Computed values

Formula	Symmetry	Theory	States at the Fermi level [per eV per atom]
La₃Pt₂P₄	C2/m, #12	DFT (r2SCAN)	0.41
BiHfIrO6	P-31c	DFT (r2SCAN)	0.27
Tm₂FeC₄	Ibam, #72	DFT (r2SCAN)	0.020
BaAu₃As	I4mm, #107	DFT (r2SCAN)	0.32
Hf₄AuZn₃	Pmm2, #25	DFT (r2SCAN)	0.71
Ca₄LaAg₂	P2₁/m, #11	DFT (r2SCAN)	0.83
Sc₃Cr₂Mn₇	C2, #5	DFT (r2SCAN)	0.79
Hf₂AsTe₂	R3̄m, #166	r2SCAN+rVV10	0.29